PBE predicts that InGa2AlO6 (R3) has an energy of mixing from In3AlO6 and Ga3AlO6 in the R3 structure of 15.36 meV/atom.